{"compound": "γ′-V2O5", "measured": "V2O5 (Pmmn): density 3.357 g/cm³", "method": "r2SCAN+U", "theoretical density [g/cm3]": 3.13, "energy above the convex hull of competing phases [meV atom⁻¹]": 19}
{"compound": "CuBe3AlO5", "space_group": "R3m, No. 160", "method": "PBEsol", "theoretical density [g/cm3]": 4.10, "energy above the convex hull of competing phases [meV atom⁻¹]": 5}
{"compound": "LaCrB4", "space_group": "Pbam", "method": "r2SCAN", "theoretical density [g/cm3]": 5.89, "energy above the convex hull of competing phases [meV atom⁻¹]": 39, "cohesion energy [eV atom⁻¹]": 5.86, "DOS at the Fermi level [per eV per atom]": 0.05}
{"compound": "Fe8TiO14", "space_group": "R3, No. 146", "method": "r2SCAN+U", "theoretical density [g/cm3]": 5.03, "energy above the convex hull of competing phases [meV atom⁻¹]": 30}
{"compound": "W2AlSi3", "space_group": "P4mm, No. 99", "method": "r2SCAN", "theoretical density [g/cm3]": 9.59, "energy above the convex hull of competing phases [meV atom⁻¹]": 11, "cohesion energy [eV atom⁻¹]": 5.86, "DOS at the Fermi level [per eV per atom]": 0.32}
{"compound": "Al2CO", "space_group": "Pna21, No. 33", "measured": "Al2CO (wurtzite type, P63mc): density 3.09 g/cm³ (X-ray density, x-ray diffraction)", "method": "r2SCAN", "theoretical density [g/cm3]": 3.06, "energy above the convex hull of competing phases [meV atom⁻¹]": 81, "cohesion energy [eV atom⁻¹]": 5.84}
{"compound": "LaY2Ag3F12", "space_group": "P-6, No. 174", "method": "r2SCAN", "theoretical density [g/cm3]": 5.95, "energy above the convex hull of competing phases [meV atom⁻¹]": 12, "cohesion energy [eV atom⁻¹]": 5.10}
{"compound": "CuAsTe", "space_group": "P-3m1, No. 164", "method": "r2SCAN", "theoretical density [g/cm3]": 5.91, "energy above the convex hull of competing phases [meV atom⁻¹]": 51, "cohesion energy [eV atom⁻¹]": 3.03, "DOS at the Fermi level [per eV per atom]": 0.31}
{"compound": "Ti3SiC2 MAX phase", "measured": "density 4.52 g/cm³ (theoretical density from lattice parameters)", "method": "r2SCAN", "theoretical density [g/cm3]": 4.51, "cohesion energy [eV atom⁻¹]": 6.58, "DOS at the Fermi level [per eV per atom]": 0.358}
{"compound": "AgAlS2", "space_group": "Pna21, No. 33", "measured": "AgAlS2 (chalcopyrite, I-42d): density 3.94 g/cm³", "method": "r2SCAN+rVV10", "theoretical density [g/cm3]": 3.93, "energy above the convex hull of competing phases [meV atom⁻¹]": -58, "cohesion energy [eV atom⁻¹]": 4.16}
{"compound": "Zr2Ge3", "space_group": "Cmcm", "system": "no spin", "method": "r2SCAN", "theoretical density [g/cm3]": 7.10, "cohesion energy [eV atom⁻¹]": 5.19, "DOS at the Fermi level [per eV per atom]": 0.372}
{"compound": "Al7TiV7BO28", "space_group": "P1, No. 1", "method": "r2SCANh", "theoretical density [g/cm3]": 3.60, "energy above the convex hull of competing phases [meV atom⁻¹]": 94}
{"compound": "Li2ZnSe2", "space_group": "Pmn21", "method": "r2SCAN+rVV10", "theoretical density [g/cm3]": 3.94, "energy above the convex hull of competing phases [meV atom⁻¹]": 38, "cohesion energy [eV atom⁻¹]": 3.21}
{"compound": "SrZrTiTaN4", "space_group": "R3m", "method": "r2SCAN", "theoretical density [g/cm3]": 7.99, "energy above the convex hull of competing phases [meV atom⁻¹]": 135, "cohesion energy [eV atom⁻¹]": 6.43, "DOS at the Fermi level [per eV per atom]": 0.31}
{"compound": "Li59RhNb12O60", "space_group": "P2/m", "method": "r2SCAN", "theoretical density [g/cm3]": 3.37, "energy above the convex hull of competing phases [meV atom⁻¹]": 18, "cohesion energy [eV atom⁻¹]": 5.04}
{"compound": "Hf4Fe4Ge7", "space_group": "I4/mmm, No. 139", "method": "r2SCAN", "theoretical density [g/cm3]": 10.43, "energy above the convex hull of competing phases [meV atom⁻¹]": 10, "cohesion energy [eV atom⁻¹]": 5.19, "DOS at the Fermi level [per eV per atom]": 0.43}
{"compound": "LaAgTa2O7", "space_group": "Imma, No. 74", "method": "r2SCAN", "theoretical density [g/cm3]": 8.12, "energy above the convex hull of competing phases [meV atom⁻¹]": 18, "cohesion energy [eV atom⁻¹]": 6.79}
{"compound": "MgTiN2", "space_group": "Pnma, No. 62", "method": "r2SCAN", "theoretical density [g/cm3]": 3.64, "energy above the convex hull of competing phases [meV atom⁻¹]": 36, "cohesion energy [eV atom⁻¹]": 5.52}
{"compound": "PbAl2O4", "space_group": "Ama2, No. 40", "measured": "PbAl2O4 (P21): density 5640 kg/m³", "method": "r2SCAN", "theoretical density [g/cm3]": 5.47, "energy above the convex hull of competing phases [meV atom⁻¹]": 18, "cohesion energy [eV atom⁻¹]": 5.75}
{"compound": "Hf12Os9Au5", "space_group": "Cmmm, No. 65", "method": "r2SCAN", "theoretical density [g/cm3]": 17.63, "energy above the convex hull of competing phases [meV atom⁻¹]": 73, "cohesion energy [eV atom⁻¹]": 7.05, "DOS at the Fermi level [per eV per atom]": 0.33}
{"compound": "Ta2In2C", "space_group": "P63/mmc, No. 194", "method": "r2SCAN", "theoretical density [g/cm3]": 11.48, "cohesion energy [eV atom⁻¹]": 6.04, "DOS at the Fermi level [per eV per atom]": 0.39}
{"compound": "HgBe4Te5", "space_group": "C222, No. 21", "method": "r2SCAN+rVV10", "theoretical density [g/cm3]": 5.90, "energy above the convex hull of competing phases [meV atom⁻¹]": 44, "cohesion energy [eV atom⁻¹]": 3.24}
{"compound": "FeSi-type PtGa", "method": "r2SCAN", "theoretical density [g/cm3]": 14.78, "energy above the convex hull of competing phases [meV atom⁻¹]": 32, "cohesion energy [eV atom⁻¹]": 4.94, "DOS at the Fermi level [per eV per atom]": 0.21}
{"compound": "Ir7As5Te3Se8", "space_group": "R3, No. 146", "method": "r2SCAN+rVV10", "theoretical density [g/cm3]": 10.21, "energy above the convex hull of competing phases [meV atom⁻¹]": 19, "cohesion energy [eV atom⁻¹]": 4.74}
{"compound": "ThZr5GeN2Te", "space_group": "Pmmn, No. 59", "method": "r2SCAN", "theoretical density [g/cm3]": 8.04, "cohesion energy [eV atom⁻¹]": 6.16, "DOS at the Fermi level [per eV per atom]": 0.376}
{"compound": "Ba2LaReO6", "space_group": "I4/m, No. 87", "method": "r2SCAN", "theoretical density [g/cm3]": 7.29, "energy above the convex hull of competing phases [meV atom⁻¹]": 31, "cohesion energy [eV atom⁻¹]": 6.08, "DOS at the Fermi level [per eV per atom]": 0.27}
{"compound": "Cs2MgS2", "space_group": "Ibam, No. 72", "method": "r2SCAN+rVV10", "theoretical density [g/cm3]": 3.59, "energy above the convex hull of competing phases [meV atom⁻¹]": -34, "cohesion energy [eV atom⁻¹]": 3.45}
{"compound": "Ti6AlGeN2", "space_group": "Fm-3m", "method": "r2SCAN", "theoretical density [g/cm3]": 4.97, "energy above the convex hull of competing phases [meV atom⁻¹]": 155, "cohesion energy [eV atom⁻¹]": 5.53, "DOS at the Fermi level [per eV per atom]": 0.81}
{"compound": "BaSrIrTaO6", "space_group": "F-43m", "method": "r2SCAN", "theoretical density [g/cm3]": 8.83, "cohesion energy [eV atom⁻¹]": 6.26}
{"compound": "Tl4TiRu3O14", "space_group": "R-3m", "method": "r2SCAN", "theoretical density [g/cm3]": 8.63, "cohesion energy [eV atom⁻¹]": 4.57, "DOS at the Fermi level [per eV per atom]": 0.194}
{"compound": "Ti4Pt2C3", "space_group": "P-3m1, No. 164", "method": "r2SCAN", "theoretical density [g/cm3]": 9.41, "energy above the convex hull of competing phases [meV atom⁻¹]": 71, "cohesion energy [eV atom⁻¹]": 6.78, "DOS at the Fermi level [per eV per atom]": 0.32}
{"compound": "MnIr2Al4", "space_group": "R-3m, No. 166", "method": "r2SCAN", "theoretical density [g/cm3]": 8.71, "energy above the convex hull of competing phases [meV atom⁻¹]": -63, "cohesion energy [eV atom⁻¹]": 5.40, "DOS at the Fermi level [per eV per atom]": 0.26}